Calculated properties

r2SCAN+rVV10 gives NiAs-type chromium(II) selenide [P6$_3$/mmc] a magnetization M of 2.00 μB per atom.
r2SCAN predicts that Bi$_{12}$PoO$_{20}$ [I23] has a magnetization M of 0.00 μB per atom.
r2SCAN+rVV10 predicts that LiSbO3 [R3c] has a magnetization M of 0.00 μB per atom.
r2SCAN predicts that AuSr$_2$NaO$_4$ [P4/mmm] has a magnetization M of 0.00 μB per atom.
r2SCAN gives Au$_4$AgSr [F$\bar{4}$3m] a magnetization M of 0.00 μB per atom.
r2SCAN predicts that PdNb$_2$ [Fmmm] has a magnetization M of 0.00 μB per atom.
r2SCAN+D3 predicts that ordered BiI$_{0.5}$Br$_{0.5}$ [C2/m] has a magnetization M of 0.00 μB per atom.
HSE06+D3 gives ordered SnSe$_{0.5}$S$_{0.5}$ [Pmn2$_1$] a magnetization M of 0.00 μB per atom.
r2SCAN+rVV10 gives Cs2CaTe2 [Ibam] a magnetization M of 0.00 μB per atom.
r2SCAN predicts that PbCs$_2$Se$_2$ [Pm] has a magnetization M of 0.00 μB per atom.
r2SCAN+rVV10 predicts that BeSbBr$_4$ [P$\bar{4}$2c] has a magnetization M of 0.00 μB per atom.
r2SCAN+rVV10 gives SnBeNaF$_7$ [P2$_1$/c] a magnetization M of 0.00 μB per atom.
r2SCAN+rVV10 predicts that Pb$_3$O$_6$Se [P2$_1$/m] has a magnetization M of 0.00 μB per atom.
r2SCAN+rVV10 gives L10 GaTi a magnetization M of 0.00 μB per atom.
r2SCAN+U gives grattarolaite (Fe$_3$O$_7$P) a magnetization M of 0.00 μB per atom.
r2SCAN predicts that SnKGeH [R3m] has a magnetization M of 0.00 μB per atom.